Calculated properties

ordered Zr0.5Ti0.5S2 (P-3m1) | PBE+D3(BJ) | E_form -1.53 eV/atom
Li3Sb (trilithium antimonide) (P4/mmm) | DFT (PBEsol) | E_form -0.46 eV/atom
Pb2SnTiS6 (Pmm2) | SevenNet-0 (machine-learned potential) | E_form -0.63 eV/atom
Ag4 Hg1 Rh2 Si1 (R3m) | PET-OMAD-S (machine-learned potential) | E_form 0.00 eV/atom
Ba1 O6 Pb2 Sr1 (P4/mmm) | DFT (PBEsol) | E_form -1.74 eV/atom
Fe1 Ni1 P2 S6 (C2) | vdW-DF-cx | E_form -0.35 eV/atom
Br1 Cs1 I2 Sn1 (Imma), Imma order | MACE-MPA-0 (machine-learned potential) | E_form -1.20 eV/atom
full-Heusler LiIrGa2 | DFT (PBEsol) | E_form -0.50 eV/atom
GeC (germanium carbide) (Cm) | DFT (PBEsol) (remark: doubtful: it includes the strain energy of another functional's geometry) | E_form 0.71 eV/atom
Co2 Mo1 P2 Re1 (Pmn21) | PET-OMat-S (machine-learned potential) | E_form -0.50 eV/atom
Co3 Ta1 Ti2 (P4/mmm) | DFT-LDA | E_form -0.39 eV/atom
ordered Ba0.5Sr0.5Bi3 (P4/mmm) | DFT (PBEsol) | E_form -0.50 eV/atom